[r²SCAN+rVV10] Ba2GeTe4 [Ama2]: normalized first moment of the occupied Te 5s projected density of states about the VBM = -10.07 eV, number of electrons in occupied 5p states per Te atom = 4.8, normalized first moment of the occupied Te 5p projected density of states about the VBM = -1.48 eV
[r²SCAN] As3PuZn3 [R-3, no. 148]: normalized first moment of the occupied As 4s projected density of states about the VBM = -11.32 eV, number of electrons in occupied 4p states per As atom = 4.3, normalized first moment of the occupied As 4p projected density of states about the VBM = -3.14 eV
[r²SCAN] CdClS2Sb [Pnma, no. 62]: normalized first moment of the occupied S 3p projected density of states about the VBM = -2.44 eV, number of electrons in occupied 3p states per Cl atom = 5.7, normalized first moment of the occupied Cl 3p projected density of states about the VBM = -2.42 eV
[r²SCAN+rVV10] Ag2Sn3Te4 [C2/m, no. 12]: normalized first moment of the occupied Te 5s projected density of states about the VBM = -11.45 eV, number of electrons in occupied 5p states per Te atom = 4.4, normalized first moment of the occupied Te 5p projected density of states about the VBM = -2.88 eV
[r²SCAN+rVV10] Tl3YNp2Se6 [C2/m]: normalized first moment of the occupied Np 5f projected density of states about the VBM = -0.77 eV, number of electrons in occupied 4p states per Se atom = 4.5, normalized first moment of the occupied Se 4p projected density of states about the VBM = -2.99 eV
[r²SCAN+rVV10] BrCl2CsPb [P4/mbm, no. 127]: normalized first moment of the occupied Br 4p projected density of states about the VBM = -2.37 eV, number of electrons in occupied 3p states per Cl atom = 5.6, normalized first moment of the occupied Cl 3p projected density of states about the VBM = -2.60 eV
[r²SCAN+rVV10] ClCsSe2Th [P21/m, no. 11]: normalized first moment of the occupied Se 4p projected density of states about the VBM = -1.05 eV, number of electrons in occupied 3p states per Cl atom = 5.5, normalized first moment of the occupied Cl 3p projected density of states about the VBM = -2.61 eV
[r²SCAN+rVV10] AgI6Rb2Sc [Fm-3m, no. 225]: normalized first moment of the occupied I 5p projected density of states about the VBM = -1.53 eV
[r²SCAN+rVV10] Cl7RbSb2 [P-1, no. 2]: normalized first moment of the occupied Cl 3p projected density of states about the VBM = -1.97 eV
[r²SCAN+rVV10] Cl6GeMgRb2 [Fm-3m, no. 225]: normalized first moment of the occupied Cl 3p projected density of states about the VBM = -2.31 eV
[r²SCAN] AgPuS3Sr [Cmcm, no. 63]: normalized first moment of the occupied S 3p projected density of states about the VBM = -3.11 eV
[r²SCAN+rVV10] Sn2SeS [Pmc21]: normalized first moment of the occupied S 3p projected density of states about the VBM = -3.34 eV
[r²SCAN+rVV10] Sb3YZn3 [P63/mmc, no. 194]: normalized first moment of the occupied Sb 5p projected density of states about the VBM = -3.09 eV
[r²SCAN+rVV10] GePuRbTe3 [P21/m, no. 11]: normalized first moment of the occupied Ge 4s projected density of states about the VBM = -7.65 eV, number of electrons in occupied 4p states per Ge atom = 2.3, number of electrons in occupied 5s states per Te atom = 1.7, normalized first moment of the occupied Te 5s projected density of states about the VBM = -10.66 eV, number of electrons in occupied 5p states per Te atom = 4.4, normalized first moment of the occupied Te 5p projected density of states about the VBM = -2.12 eV
[r²SCAN+rVV10] AgLiS4Tl2 [I-4, no. 82]: normalized first moment of the occupied S 3p projected density of states about the VBM = -2.37 eV
[r²SCAN+rVV10] NaBiZnCl6 [P-31c]: normalized first moment of the occupied Cl 3p projected density of states about the VBM = -1.67 eV